First-principles data

Hf2SnGeO8 in Pm / DFT (PBEsol) (remark: doubtful: the cell and its end members may not have kept one structure) / E_mix (ref. HfSnO4 and HfGeO4, both P21/m) 32.76 meV per atom